Relaxed structures from a DFT study of these cases:
- a Se vacancy with added F near the interface of amorphous Al2O3 on monolayer WSe2
- a Se vacancy near the interface of amorphous Al2O3 on monolayer WSe2

They can include metastable forms and reference structures, such as a clean host or a free molecule. Learned potentials proposed many of the starting structures, and made any amorphous part.

A periodic cell (Al64FH8O100Se31W16, charge -2, net moment 1 μB), relaxed in r2SCAN+rVV10:
220
Lattice="13.1978 0 0 0 11.4296 0 0 0 19.3007" pbc="T T T"
Se 10.817 1.171 1.33
Se 7.489 1.228 1.407
Se 9.154 9.815 1.426
Se 12.467 9.807 1.447
Se 0.963 1.198 1.484
Se 4.196 1.226 1.486
Se 2.542 4.085 1.49
Se 5.845 4.086 1.476
Se 9.169 4.072 1.499
Se 12.399 4.076 1.535
Se 0.89 6.935 1.51
Se 4.205 6.921 1.48
Se 7.522 6.925 1.466
Se 10.808 6.959 1.506
Se 2.551 9.794 1.485
Se 5.853 9.794 1.452
W 9.185 0.379 3.025
W 5.87 0.281 3.119
W 12.426 0.339 3.05
W 10.755 2.933 3.105
W 7.503 3.108 3.121
W 5.87 5.987 3.146
W 4.212 8.834 3.126
W 0.894 8.861 3.149
W 7.513 8.853 3.105
W 10.805 8.888 3.124
W 2.566 0.266 3.165
W 0.899 3.104 3.151
W 4.199 3.132 3.154
W 2.556 5.98 3.16
W 9.165 5.987 3.154
W 12.427 5.989 3.177
Se 9.174 9.926 4.721
Se 0.829 1.215 4.807
Se 4.229 1.223 4.818
Se 7.578 1.225 4.782
Se 9.179 3.997 4.786
Se 12.372 3.977 4.789
Se 2.536 4.069 4.826
Se 5.872 4.075 4.808
Se 0.891 6.946 4.812
Se 4.221 6.935 4.806
Se 7.523 6.961 4.81
Se 10.788 6.983 4.824
Se 2.569 9.777 4.804
Se 5.868 9.803 4.768
Se 12.407 9.915 4.777
F 10.495 1.514 5.947
H 1.282 7.431 7.04
H 1.695 10.87 6.997
H 9.446 6.146 7.442
H 7.351 8.697 7.535
Al 10.728 1.419 7.587
O 9.353 9.839 7.713
O 12.313 0.581 7.833
O 6.75 9.413 7.796
O 1.426 10.454 7.822
O 1.39 2.287 8.04
O 9.381 5.34 7.961
O 1.218 7.458 8.015
O 4.133 7.411 8.134
O 6.767 5.954 8.162
O 12.061 8.825 8.185
O 11.483 2.968 8.268
O 6.988 3.27 8.331
O 9.229 0.979 8.357
O 4.272 1.833 8.445
O 12.021 5.755 8.39
Al 8.082 10.796 8.407
O 6.756 0.565 8.482
Al 5.222 8.838 8.526
Al 12.999 2.08 8.582
O 4.276 4.644 8.592
O 4.214 10.274 8.645
Al 12.882 10.432 8.562
Al 12.726 7.256 8.707
Al 5.304 3.238 8.751
Al 7.868 4.809 8.828
Al 10.793 4.6 8.867
Al 5.285 6.214 8.921
Al 10.49 9.396 8.889
Al 5.115 0.351 9.02
Al 2.633 7.241 9.047
Al 2.617 1.938 9.149
Al 8.073 2.069 9.083
Al 2.391 10.221 9.363
O 9.23 3.547 9.512
O 5.861 7.898 9.837
O 11.429 10.683 9.755
O 2.21 5.793 9.932
O 9.897 8.195 9.992
O 0.692 9.938 9.98
O 2.632 0.402 10.077
O 2.849 8.59 10.206
O 8.283 10.395 10.185
O 13.011 1.701 10.346
Al 3.507 4.555 10.262
O 2.426 3.105 10.498
O 13.073 7.317 10.497
O 5.246 3.278 10.573
O 7.544 4.904 10.682
O 10.567 5.374 10.688
O 4.856 5.815 10.691
O 5.075 0.527 10.762
O 7.715 1.685 10.757
Al 11.832 0.455 11.003
Al 8.531 8.867 11.146
Al 9.157 4.267 11.24
Al 0.87 5.924 11.161
O 13.175 4.37 11.312
Al 10.731 7.212 11.326
Al 13.098 9.246 11.415
Al 8.502 0.192 11.499
Al 5.695 7.535 11.52
Al 6.09 1.718 11.631
Al 0.833 2.722 11.574
Al 5.979 4.631 11.625
Al 3.499 0.494 11.703
O 10.231 0.79 11.71
O 9.072 7.361 12.009
Al 2.938 8.572 11.997
O 6.859 8.784 12.045
O 11.469 8.81 12.001
O 10.392 3.325 12.167
Al 11.623 4.629 12.211
O 12.748 10.909 12.185
O 3.597 10.232 12.419
O 1.901 6.128 12.525
O 1.256 8.79 12.542
O 7.002 0.305 12.623
O 1.92 0.869 12.632
O 4.311 7.671 12.648
O 8.982 9.976 12.573
O 6.572 3.203 12.707
O 6.386 6.238 12.673
O 11.602 6.375 12.699
O 4.328 1.773 12.835
O 12.724 1.97 12.917
O 4.453 4.661 13.049
O 1.798 3.346 13.065
O 8.706 4.995 13.147
Al 8.06 6.635 13.162
Al 10.535 1.809 13.252
Al 10.65 9.816 13.262
Al 0.354 0.427 13.498
Al 7.297 9.534 13.63
Al 2.512 4.993 13.725
O 8.685 2.08 13.787
Al 4.914 6.342 13.821
O 12.106 4.267 13.889
Al 2.739 1.859 13.952
Al 5.18 3.125 13.956
Al 7.961 3.683 14.012
O 10.786 11.378 14.106
Al 7.479 0.88 14.205
Al 3.906 10.252 14.155
Al 0.334 3.307 14.251
Al 11.718 6.946 14.344
Al 1.113 8.862 14.288
O 7.826 7.898 14.39
O 10.827 8.532 14.533
O 5.532 9.822 14.651
O 0.445 10.445 14.728
O 3.462 6.069 14.848
O 7.878 10.731 14.843
O 3.342 0.333 14.914
O 6.493 4.211 14.912
O 2.818 8.986 14.859
O 6.115 1.7 14.982
O 1.029 1.767 14.959
O 10.908 2.216 14.997
O 3.658 3.087 14.991
O 1.282 4.71 14.999
O 0.13 7.551 14.963
Al 11.137 3.958 15.364
O 10.988 5.847 15.546
O 5.745 6.84 15.485
Al 10.623 0.56 15.788
O 9.25 4.062 15.839
Al 7.472 7.523 16.127
O 12.674 3.483 16.282
Al 10.491 8.823 16.272
O 8.882 1.094 16.393
Al 4.293 6.306 16.36
Al 5.715 10.034 16.431
O 12.244 0.46 16.569
Al 6.519 4.589 16.616
O 9.305 7.606 16.643
O 9.888 10.391 16.629
Al 0.167 10.491 16.571
Al 8.187 10.8 16.593
Al 3.179 0.386 16.681
Al 6.018 1.649 16.748
Al 0.344 1.805 16.726
Al 3.53 3.341 16.738
Al 0.776 4.662 16.66
Al 9.544 5.836 16.704
Al 2.97 8.844 16.679
Al 0.14 7.697 16.796
O 7.671 5.864 16.922
O 7.114 9.1 16.868
Al 8.87 2.717 16.99
O 4.736 4.675 17.031
O 12.104 8.955 16.964
O 1.291 9.062 17.019
O 4.026 10.249 17.001
O 6.54 0.037 17.124
O 1.489 0.357 17.14
O 4.27 1.752 17.204
O 7.074 2.999 17.3
O 1.883 3.394 17.293
O 0.346 6.134 17.44
O 3.642 7.47 17.384
O 10.196 2.775 18.104
O 10.384 5.344 18.165
H 11.289 5.672 18.235
H 11.765 2.26 18.301
H 10.371 3.728 18.324
O 12.756 2.104 18.422
H 13.072 2.853 18.953

A periodic cell (Al64FH8O100Se31W16, charge -3), relaxed in r2SCAN+rVV10:
220
Lattice="13.1978 0 0 0 11.4296 0 0 0 19.3007" pbc="T T T"
Se 10.821 1.05 1.312
Se 7.468 1.123 1.405
Se 9.15 9.726 1.448
Se 12.478 9.682 1.447
Se 0.98 1.083 1.465
Se 4.192 1.113 1.488
Se 2.53 3.976 1.489
Se 5.825 3.982 1.477
Se 9.15 3.96 1.514
Se 0.883 6.808 1.518
Se 4.197 6.808 1.489
Se 7.517 6.815 1.474
Se 2.55 9.67 1.488
Se 5.85 9.684 1.462
Se 12.364 3.934 1.588
Se 10.809 6.839 1.552
W 12.45 0.226 3.016
W 9.167 0.344 3.038
W 5.862 0.175 3.126
W 10.639 2.756 3.144
W 7.468 3.003 3.127
W 4.209 8.72 3.132
W 7.507 8.739 3.112
W 10.816 8.788 3.13
W 2.562 0.148 3.162
W 0.919 2.961 3.153
W 4.183 3.026 3.156
W 2.548 5.867 3.171
W 5.862 5.878 3.154
W 9.139 5.87 3.174
W 12.438 5.865 3.199
W 0.894 8.735 3.153
Se 9.174 9.843 4.708
Se 0.822 1.084 4.809
Se 4.216 1.114 4.82
Se 7.555 1.133 4.809
Se 12.343 3.824 4.778
Se 9.127 3.892 4.825
Se 2.525 3.951 4.835
Se 5.846 3.966 4.816
Se 0.889 6.829 4.836
Se 4.214 6.823 4.815
Se 7.511 6.857 4.826
Se 10.785 6.873 4.828
Se 2.565 9.662 4.806
Se 5.863 9.694 4.771
Se 12.41 9.825 4.771
F 10.491 1.446 5.958
H 1.281 7.387 7.027
H 1.698 10.846 6.968
H 9.456 6.133 7.389
H 7.364 8.759 7.494
Al 10.733 1.424 7.593
O 9.367 9.881 7.723
O 12.324 0.602 7.848
O 6.766 9.459 7.801
O 1.437 10.475 7.819
O 1.393 2.328 8.045
O 9.39 5.362 7.96
O 1.222 7.472 8.003
O 4.141 7.444 8.129
O 6.776 5.984 8.17
O 12.069 8.845 8.194
O 11.479 2.982 8.269
O 6.996 3.302 8.34
O 9.239 1.008 8.384
O 4.279 1.867 8.445
O 12.035 5.768 8.408
Al 8.093 10.833 8.41
O 6.766 0.604 8.494
Al 5.235 8.871 8.512
Al 13.002 2.107 8.578
O 4.281 4.678 8.589
O 4.227 10.305 8.647
Al 12.895 10.452 8.558
Al 5.309 3.273 8.742
Al 12.735 7.274 8.703
Al 7.877 4.839 8.828
Al 10.796 4.618 8.864
Al 5.29 6.247 8.917
Al 10.501 9.422 8.891
Al 5.124 0.385 9.019
Al 2.639 7.269 9.035
Al 2.623 1.971 9.144
Al 8.076 2.099 9.092
Al 2.403 10.251 9.354
O 9.236 3.579 9.521
O 5.866 7.934 9.83
O 11.442 10.701 9.763
O 2.221 5.823 9.931
O 9.9 8.227 9.995
O 0.705 9.971 9.981
O 2.641 0.433 10.071
O 2.852 8.618 10.197
O 8.283 10.428 10.19
O 13.016 1.733 10.346
Al 3.52 4.583 10.262
O 2.434 3.135 10.498
O 13.082 7.348 10.495
O 5.246 3.315 10.569
O 7.55 4.937 10.684
O 10.569 5.406 10.692
O 4.865 5.85 10.687
O 5.083 0.559 10.763
O 7.72 1.718 10.768
Al 11.841 0.484 11.001
Al 8.534 8.9 11.144
Al 9.16 4.3 11.245
Al 0.878 5.953 11.155
O 13.179 4.401 11.309
Al 10.732 7.242 11.327
Al 13.101 9.279 11.412
Al 8.508 0.224 11.503
Al 5.697 7.565 11.51
Al 6.095 1.748 11.639
Al 0.837 2.753 11.57
Al 5.986 4.661 11.625
Al 3.504 0.526 11.697
O 10.239 0.82 11.708
O 9.073 7.393 12.008
Al 2.939 8.607 11.988
O 6.86 8.816 12.039
O 11.475 8.839 12.007
O 10.399 3.359 12.168
Al 11.629 4.662 12.211
O 12.756 10.941 12.185
O 3.6 10.264 12.413
O 1.902 6.155 12.522
O 1.261 8.82 12.539
O 7.01 0.331 12.633
O 1.925 0.899 12.626
O 4.311 7.704 12.635
O 8.987 10.005 12.572
O 6.576 3.234 12.707
O 6.386 6.272 12.669
O 11.602 6.407 12.701
O 4.335 1.803 12.831
O 12.726 1.999 12.915
O 4.454 4.693 13.043
O 1.801 3.373 13.059
O 8.706 5.028 13.149
Al 10.544 1.84 13.248
Al 8.059 6.667 13.159
Al 10.651 9.843 13.268
Al 0.36 0.459 13.5
Al 7.295 9.573 13.622
Al 2.513 5.019 13.721
O 8.692 2.112 13.773
Al 4.908 6.379 13.811
Al 2.744 1.889 13.947
O 12.114 4.298 13.887
Al 5.19 3.157 13.954
Al 7.985 3.719 14.041
O 10.789 11.407 14.107
Al 7.497 0.911 14.215
Al 3.908 10.282 14.15
Al 0.337 3.333 14.254
Al 11.713 6.976 14.348
Al 1.115 8.889 14.287
O 7.83 7.934 14.381
O 10.819 8.56 14.539
O 5.536 9.857 14.643
O 0.449 10.474 14.722
O 3.457 6.101 14.839
O 7.886 10.754 14.842
O 3.349 0.365 14.908
O 6.49 4.239 14.91
O 2.823 9.016 14.853
O 6.125 1.728 14.983
O 1.037 1.791 14.95
O 10.912 2.248 14.991
O 3.665 3.115 14.983
O 1.292 4.728 14.995
O 0.124 7.583 14.957
Al 11.146 3.986 15.365
O 10.97 5.868 15.535
O 5.729 6.893 15.456
Al 10.632 0.596 15.79
O 9.23 4.079 15.812
Al 7.46 7.561 16.109
O 12.683 3.513 16.271
Al 4.292 6.344 16.348
Al 10.492 8.853 16.282
O 8.868 1.126 16.363
Al 5.717 10.064 16.426
O 12.256 0.496 16.56
Al 6.511 4.61 16.615
O 9.302 7.636 16.648
O 9.894 10.426 16.633
Al 0.175 10.526 16.568
Al 8.19 10.827 16.593
Al 3.187 0.417 16.678
Al 0.372 1.846 16.737
Al 3.532 3.365 16.731
Al 0.787 4.686 16.66
Al 9.515 5.862 16.677
Al 2.976 8.878 16.678
Al 6.026 1.676 16.75
Al 0.153 7.725 16.798
O 7.644 5.905 16.872
O 7.115 9.131 16.86
Al 8.872 2.741 16.99
O 4.729 4.709 17.018
O 12.11 8.98 16.96
O 1.296 9.099 17.006
O 4.031 10.284 16.992
O 6.543 0.064 17.12
O 1.5 0.383 17.13
O 4.279 1.782 17.197
O 7.078 3.029 17.301
O 1.878 3.382 17.267
O 0.469 6.182 17.418
O 3.672 7.517 17.378
O 10.235 2.75 18.053
O 10.259 5.283 18.129
H 11.788 2.244 18.305
H 10.389 3.693 18.326
O 12.783 2.118 18.423
H 10.523 5.896 18.824
H 13.064 2.85 19.002

A periodic cell (Al64FH8O100Se31W16, charge -4, net moment 1 μB), relaxed in r2SCAN+rVV10:
220
Lattice="13.1978 0 0 0 11.4296 0 0 0 19.3007" pbc="T T T"
Se 10.199 0.809 1.309
Se 8.502 3.667 1.417
Se 11.876 9.339 1.377
Se 3.566 0.783 1.53
Se 6.909 0.761 1.516
Se 1.907 3.643 1.533
Se 5.201 3.626 1.529
Se 11.8 3.692 1.534
Se 3.554 6.482 1.529
Se 6.853 6.492 1.512
Se 5.22 9.365 1.519
Se 8.509 9.364 1.48
Se 0.224 0.73 1.611
Se 0.249 6.495 1.551
Se 10.134 6.539 1.614
Se 1.919 9.336 1.557
W 10.091 2.65 3.035
W 6.933 2.716 3.147
W 10.263 8.527 3.148
W 11.608 11.107 3.091
W 8.738 11.282 3.109
W 0.238 2.731 3.19
W 3.545 2.681 3.208
W 1.908 5.538 3.208
W 5.213 5.54 3.192
W 8.461 5.473 3.185
W 11.805 5.546 3.217
W 0.209 8.413 3.196
W 3.596 8.382 3.197
W 6.854 8.395 3.166
W 1.943 11.244 3.204
W 5.225 11.261 3.187
Se 0.121 0.738 4.743
Se 7.023 0.77 4.778
Se 5.252 3.613 4.84
Se 11.702 3.565 4.808
Se 6.868 6.496 4.849
Se 10.121 6.557 4.801
Se 1.911 9.321 4.842
Se 8.568 9.411 4.803
Se 3.581 0.782 4.882
Se 8.575 3.543 4.856
Se 1.889 3.634 4.88
Se 0.242 6.496 4.878
Se 3.568 6.476 4.869
Se 5.242 9.363 4.858
Se 11.787 9.411 4.943
F 10.406 0.97 5.83
H 1.549 8.057 7.074
H 1.79 11.161 7.1
H 7.525 8.916 7.165
H 9.634 6.161 7.295
Al 10.603 0.495 7.395
O 9.814 10.297 7.741
O 12.333 0.6 7.824
O 7.06 9.531 7.756
O 9.57 5.455 7.949
O 1.58 10.617 7.87
O 1.458 2.19 7.965
O 1.461 7.693 7.974
O 4.355 7.537 8.091
O 6.977 6.104 8.158
O 9.281 1.123 8.333
O 7.17 3.402 8.339
O 12.279 9.042 8.306
O 4.386 1.959 8.425
O 11.825 3.349 8.408
O 12.14 6.092 8.387
Al 5.467 8.966 8.434
Al 8.194 10.973 8.405
O 6.803 0.612 8.465
Al 13.015 2.165 8.491
O 4.484 4.764 8.537
O 4.382 10.348 8.628
Al 5.476 3.328 8.689
Al 12.988 7.481 8.698
Al 13.09 10.627 8.696
Al 11.041 4.816 8.834
Al 8.065 4.952 8.811
Al 5.479 6.331 8.878
Al 5.196 0.464 9.022
Al 2.858 7.367 9.006
Al 10.728 9.571 9.043
Al 2.705 2.027 9.083
Al 8.338 2.309 9.113
Al 2.589 10.319 9.367
O 9.397 3.711 9.546
O 2.411 5.895 9.844
O 6.061 8.059 9.798
O 9.984 8.306 9.934
O 11.64 10.852 9.904
O 2.843 0.511 10.051
O 0.917 10.093 10.078
O 8.479 10.506 10.138
Al 3.706 4.648 10.192
O 3.046 8.69 10.203
O 0.056 1.741 10.281
O 2.568 3.223 10.428
O 5.384 3.412 10.533
O 0.202 7.466 10.479
O 5.032 5.953 10.648
O 7.878 1.785 10.72
O 7.705 5.044 10.68
O 10.74 5.519 10.676
O 5.232 0.649 10.772
Al 1.097 6.011 11.097
Al 8.672 8.981 11.114
Al 12.066 0.67 11.165
Al 9.325 4.42 11.239
O 0.159 4.481 11.266
Al 10.834 7.285 11.296
Al 0.084 9.262 11.41
Al 8.687 0.305 11.468
Al 0.993 2.825 11.494
Al 5.862 7.675 11.471
Al 6.278 1.835 11.587
Al 6.143 4.753 11.595
Al 3.646 0.623 11.687
O 10.365 0.92 11.711
O 11.616 8.827 11.886
O 9.191 7.462 11.96
Al 3.11 8.703 11.986
O 7.019 8.934 12.016
O 10.542 3.477 12.177
Al 11.816 4.733 12.172
O 12.786 10.85 12.324
O 3.736 10.371 12.423
O 2.116 6.198 12.468
O 9.194 10.085 12.52
O 7.192 0.41 12.603
O 2.012 0.989 12.591
O 6.542 6.375 12.639
O 4.49 7.812 12.617
O 1.44 8.872 12.568
O 12.679 1.864 12.707
O 6.717 3.305 12.671
O 11.762 6.464 12.687
O 4.432 1.897 12.823
O 4.618 4.788 13.028
O 1.906 3.456 13.056
O 8.856 5.136 13.146
Al 8.204 6.764 13.143
Al 10.944 9.997 13.143
Al 10.716 1.926 13.238
Al 0.458 0.522 13.515
Al 7.508 9.693 13.582
Al 2.738 5.115 13.701
O 8.853 2.214 13.779
O 12.33 4.294 13.826
Al 5.095 6.495 13.786
Al 2.871 1.973 13.912
Al 5.348 3.236 13.925
O 10.919 0.077 14.112
Al 8.184 3.824 14.063
Al 7.655 1.012 14.184
Al 4.063 10.396 14.157
Al 11.898 7.092 14.306
O 8.005 8.052 14.342
Al 1.298 8.984 14.306
Al 0.592 3.549 14.366
O 11.054 8.696 14.457
O 5.692 9.983 14.641
O 0.634 10.565 14.749
O 3.655 6.227 14.814
O 8.059 10.864 14.822
O 3.463 0.476 14.903
O 1.098 1.883 14.881
O 3.806 3.22 14.949
O 6.659 4.327 14.882
O 3 9.118 14.868
O 6.275 1.816 14.958
O 11.089 2.337 14.995
O 1.528 4.903 15.028
O 0.308 7.668 14.958
Al 11.332 4.069 15.318
O 5.929 6.999 15.424
O 11.165 5.937 15.462
Al 10.779 0.685 15.786
O 9.395 4.17 15.762
Al 7.647 7.671 16.07
O 12.908 3.638 16.222
Al 10.679 8.973 16.196
Al 4.492 6.463 16.324
O 9.041 1.224 16.378
Al 5.883 10.164 16.419
O 9.502 7.737 16.547
O 12.405 0.573 16.559
Al 6.705 4.716 16.585
Al 9.71 5.965 16.617
O 10.056 10.516 16.614
Al 0.333 10.611 16.574
Al 8.357 10.924 16.579
Al 3.349 0.54 16.681
Al 6.212 1.774 16.733
Al 0.488 1.925 16.703
Al 3.743 3.482 16.705
Al 1.009 4.803 16.716
Al 3.152 8.99 16.692
O 7.842 6.013 16.829
Al 0.324 7.828 16.8
O 7.291 9.23 16.833
O 12.283 9.089 16.918
Al 9.063 2.847 16.986
O 4.931 4.826 16.982
O 1.47 9.201 17.018
O 4.194 10.409 16.989
O 6.715 0.16 17.099
O 1.652 0.513 17.115
O 4.467 1.892 17.171
O 2.113 3.518 17.248
O 7.262 3.134 17.269
O 0.671 6.304 17.438
O 3.892 7.638 17.361
O 10.454 2.878 18.009
O 10.489 5.406 18.051
H 12.032 2.47 18.327
H 10.596 3.829 18.272
O 13.031 2.365 18.376
H 10.419 5.901 18.883
H 0.035 1.759 19.132

A periodic cell (Al64FH8O100Se31W16, charge -3), relaxed in r2SCAN+rVV10:
220
Lattice="13.1978 0 0 0 11.4296 0 0 0 19.3007" pbc="T T T"
Se 10.39 0.724 1.315
Se 0.505 0.693 1.516
Se 3.748 0.732 1.545
Se 7.042 0.745 1.498
Se 2.07 3.597 1.546
Se 5.365 3.608 1.53
Se 8.684 3.622 1.509
Se 3.735 6.438 1.549
Se 7.054 6.458 1.535
Se 5.402 9.317 1.546
Se 12.031 9.274 1.469
Se 8.7 9.376 1.527
Se 11.91 3.588 1.632
Se 0.423 6.424 1.566
Se 10.342 6.477 1.63
Se 2.104 9.285 1.552
W 11.957 11.21 3.036
W 8.801 0.001 3.12
W 10.151 2.454 3.143
W 0.441 2.59 3.196
W 3.726 2.645 3.212
W 7.034 2.664 3.173
W 2.079 5.492 3.226
W 5.4 5.505 3.21
W 8.675 5.491 3.227
W 0.433 8.342 3.206
W 3.757 8.339 3.207
W 7.06 8.369 3.186
W 10.381 8.423 3.182
W 2.11 11.195 3.211
W 5.411 11.233 3.204
W 11.986 5.501 3.257
Se 0.345 0.689 4.811
Se 11.871 3.46 4.812
Se 11.963 9.428 4.837
Se 8.74 9.467 4.781
Se 3.752 0.742 4.886
Se 7.131 0.782 4.853
Se 8.682 3.524 4.891
Se 2.055 3.572 4.88
Se 5.394 3.591 4.867
Se 0.428 6.443 4.912
Se 3.746 6.436 4.879
Se 7.053 6.476 4.88
Se 10.327 6.51 4.871
Se 2.098 9.278 4.864
Se 5.415 9.318 4.859
F 10.393 0.929 5.81
H 1.507 8.114 7.094
H 1.714 11.238 7.141
H 9.598 6.22 7.347
Al 10.55 0.497 7.397
H 7.537 8.667 7.523
O 9.764 10.302 7.742
O 12.281 0.614 7.81
O 7.032 9.455 7.78
O 1.515 10.627 7.863
O 1.41 2.186 7.952
O 9.523 5.478 7.955
O 1.41 7.724 7.98
O 4.303 7.537 8.093
O 6.932 6.134 8.158
O 9.204 1.135 8.296
O 7.138 3.408 8.342
O 12.219 9.059 8.302
O 6.706 0.53 8.399
O 4.337 1.962 8.42
O 11.778 3.368 8.397
O 12.091 6.115 8.361
Al 8.133 10.959 8.399
Al 12.965 2.179 8.485
O 4.452 4.757 8.533
Al 5.407 8.969 8.457
O 4.305 10.336 8.616
Al 5.44 3.318 8.699
Al 12.934 7.502 8.7
Al 13.031 10.643 8.699
Al 11.003 4.837 8.836
Al 8.015 4.974 8.815
Al 5.428 6.333 8.886
Al 5.123 0.451 9.012
Al 2.806 7.377 9.008
Al 2.654 2.031 9.078
Al 8.338 2.348 9.118
Al 10.673 9.588 9.055
Al 2.525 10.319 9.368
O 9.371 3.74 9.55
O 2.351 5.897 9.824
O 5.997 8.052 9.814
O 9.931 8.312 9.932
O 11.583 10.879 9.897
O 2.792 0.513 10.043
O 0.857 10.098 10.076
O 8.441 10.512 10.133
Al 3.645 4.654 10.177
O 2.989 8.691 10.209
O 0.005 1.753 10.272
O 2.518 3.229 10.418
O 5.353 3.399 10.536
O 0.144 7.474 10.478
O 4.969 5.942 10.648
O 7.823 1.779 10.687
O 7.657 5.055 10.676
O 10.703 5.542 10.672
O 5.181 0.645 10.761
Al 1.048 6.022 11.09
Al 8.629 8.991 11.123
Al 12.015 0.689 11.167
Al 9.288 4.456 11.243
O 0.112 4.493 11.262
Al 10.792 7.301 11.3
Al 0.034 9.274 11.416
Al 8.639 0.313 11.463
Al 0.942 2.834 11.491
Al 5.814 7.689 11.489
Al 6.227 1.838 11.567
Al 6.086 4.76 11.589
Al 3.596 0.622 11.683
O 10.313 0.942 11.708
O 11.562 8.846 11.882
O 9.147 7.47 11.966
Al 3.055 8.694 11.993
O 6.975 8.943 12.022
O 10.497 3.497 12.172
Al 11.775 4.749 12.176
O 12.733 10.865 12.323
O 3.686 10.369 12.418
O 2.081 6.214 12.451
O 9.146 10.099 12.522
O 7.144 0.436 12.591
O 1.963 0.992 12.587
O 6.495 6.381 12.639
O 4.443 7.816 12.629
O 1.385 8.88 12.572
O 12.636 1.881 12.701
O 6.675 3.315 12.667
O 11.721 6.481 12.688
O 4.384 1.905 12.816
O 1.858 3.465 13.047
O 4.572 4.788 13.026
O 8.804 5.14 13.139
Al 8.158 6.771 13.148
Al 10.896 10.014 13.146
Al 10.666 1.946 13.238
Al 0.407 0.534 13.514
Al 7.46 9.69 13.592
Al 2.692 5.124 13.687
O 8.804 2.227 13.779
O 12.282 4.309 13.827
Al 5.051 6.495 13.794
Al 2.818 1.976 13.907
Al 5.283 3.235 13.92
Al 8.071 3.813 13.984
O 10.873 0.095 14.109
Al 4.02 10.396 14.15
Al 7.607 1.019 14.178
Al 11.855 7.111 14.307
Al 1.25 9.001 14.31
Al 0.541 3.554 14.355
O 7.96 8.054 14.351
O 11.009 8.714 14.459
O 5.65 9.984 14.636
O 3.608 6.227 14.813
O 0.583 10.581 14.752
O 8.01 10.874 14.817
O 3.423 0.478 14.893
O 6.225 1.826 14.949
O 1.052 1.895 14.88
O 6.601 4.336 14.874
O 2.952 9.125 14.87
O 11.044 2.354 14.994
O 3.746 3.221 14.95
O 1.482 4.912 15.014
O 0.265 7.684 14.962
Al 11.281 4.09 15.319
O 5.881 7.001 15.433
O 11.131 5.963 15.466
Al 10.736 0.701 15.781
O 9.392 4.194 15.812
Al 7.607 7.675 16.082
O 12.858 3.657 16.227
Al 10.633 8.981 16.2
Al 4.439 6.466 16.326
O 8.996 1.236 16.372
Al 5.841 10.173 16.413
O 12.359 0.598 16.564
Al 6.656 4.725 16.577
Al 9.67 5.96 16.622
O 9.461 7.739 16.564
O 10.011 10.527 16.613
Al 0.289 10.633 16.578
Al 8.313 10.939 16.572
Al 3.308 0.542 16.668
Al 6.162 1.788 16.723
Al 0.447 1.941 16.711
Al 3.678 3.486 16.705
Al 0.955 4.832 16.689
Al 3.104 8.996 16.692
O 7.795 6.017 16.837
Al 0.277 7.847 16.8
O 7.248 9.241 16.836
O 12.235 9.105 16.929
Al 9.022 2.857 16.984
O 4.875 4.826 16.984
O 1.424 9.218 17.026
O 4.154 10.412 16.988
O 6.668 0.174 17.097
O 1.614 0.527 17.105
O 4.414 1.902 17.17
O 7.215 3.143 17.265
O 2.038 3.529 17.262
O 0.616 6.319 17.442
O 3.829 7.636 17.366
O 10.37 2.849 18.076
O 10.444 5.386 18.06
H 11.912 2.393 18.337
H 10.527 3.801 18.317
O 12.914 2.247 18.401
H 10.514 5.943 18.846
H 0.059 2.888 19.042
